## Al4HfGeSb (space group Amm2, No. 38)
r²SCAN results
net spin moment: 0.00 μ_B/atom

## tetragonal O<sub>2</sub>PtRa<sub>2</sub> (space group I4/mmm)
r²SCAN results
bulk elastic modulus: 73 GPa